Calculated properties

With GGA-PBEsol, we obtain for orthorhombic ordered Zr<sub>0.5</sub>Hf<sub>0.5</sub>N (Pmmn) a bulk modulus of 279 GPa. Calculations on tetragonal Hf<sub>3</sub>Cu (P4/mmm) with GGA-PBEsol yield a bulk modulus of 124 GPa.